Calculated properties

Crystal & Space group & Method & Remark & Result \\
\hline
Sr$_2$Sn$_3$O$_8$ & P6$_3$mc & r²SCAN & - & maximum Pockels coefficient r$_{max}$ 1.88 pm/V; maximum electro-optic figure of merit n³r 9.81 pm/V; highest n³r normalized by the relative permittivity in the field direction 1.34 pm/V \\
InCrO$_4$F & C2/m & r²SCAN & has imaginary modes & phonon ω$_{min}$ (imaginary modes negative) -39 cm^-1; high-frequency edge of the phonon DOS 1045 cm^-1; frequency of the highest longitudinal optical (LO) mode at the Γ point 1044 cm^-1 \\